| Crystal | Symmetry | Case | Theory | Largest shift of a host atom [Å] |
|---|---|---|---|---|
| HfSn2SiO6 | R3 | neutral native Sn interstitial, 40-atom host supercell | rVV10 | 0.262 |